DFT results

Crystal, Symmetry, Functional, Remark, Result
trigonal Ce2BaSe3, "P-3m1, no. 164", r2SCAN+rVV10, -, principal EFG component Vzz at the Ba site -5.03 ×10²¹ V/m²; ηQ(Ba) 0.00; unsigned quadrupole coupling constant (QCC) of Ba 28.7 MHz; highest zero-field quadrupole resonance frequency of the Ba nuclei 14.4 MHz
rhombohedral RhRb2Te3O12, "R-3m, no. 166", r2SCAN, -, electron density-of-states effective mass 8.5 m_0; electron effective density of states (Nc) at room temperature 6.2e+20 per cm³; splitting between the lowest CB and the next like-spin CB 1.36 eV; valence-band hole effective mass 2.6 m_0; valence band DOS mass 3.3 m_0; valence-band effective DOS at room temperature 1.5e+20 per cm³
CsAsP2Se7, C2, r2SCAN+rVV10, -, average atomic basin volume of cesium from Bader analysis 38.8 Å3; average atomic basin volume of arsenic from Bader analysis 17.4 Å3; average atomic basin volume of phosphorus from Bader analysis 15.0 Å3; average atomic basin volume of selenium from Bader analysis 33.4 Å3
hexagonal Fe3SrGe2, "P63/mmc, no. 194", r2SCAN, "metallic, and in good metals electrons carry most of the heat", B/G ratio 1.63; longitudinal acoustic velocity 4.84 km/s; transverse acoustic velocity 2.82 km/s; average elastic wave velocity vm 3.12 km/s; Debye temperature θD 357 K; minimum phonon thermal conductivity 0.86 W m-1 K-1